Calculated properties

gas-phase ligand-exchange reaction SiBr4 + AlI3 → SiBr3I + AlBrI2 by ωB97X-D3(BJ) => Si-Br distance (reacting bond in the first reactant) 2.18 Å, Si-Br Mayer bond order (reacting bond in the first reactant) 1.26, Hirshfeld charge on the Si in the first reactant 0.25 e, Al-I distance (reacting bond in the second reactant) 2.43 Å, Al-I Mayer bond order (reacting bond in the second reactant) 1.29, Hirshfeld charge on the Al in the second reactant 0.35 e